HISS + one-dimensional multiphonon theory with HSE06 coupling gives the complex formed by a P substitutional on Si and a missing Si atom in 4H-SiC (Si h site and Si k site, spin polarization 3 μB at q=0, 2 μB at q=-1, metastable atomic arrangement at q=-1) (remark: the spin is unsure; from an extrapolated curve; other routes probably dominate; such values missed their lab check badly, and real capture can be far faster) a hole-capture cross section of the -1 charge state at room temperature, direct multiphonon process of 3.4e-24 cm².